Simulation summary

Crystal	Symmetry	System	Theory	Remark	Rigid ΔW_sep per H atom (doped minus pure crystal) [eV]	σ_max of the rigid traction–separation curve (estimated at the r²SCAN peak position) [GPa]	Relative change in peak traction compared with the pure crystal, estimated at the r2SCAN peak opening [%]
Rh	Fm-3m	cleavage through a sheet of interstitial H in the (111) plane, 8.0 H per nm² or 1 per 2 primitive cells of the plane, neutral cell, cut between atomic planes 2.19 Å apart	RPBE on rescaled r2SCAN geometries	not checked against measurements	-0.60	25.7	-13.6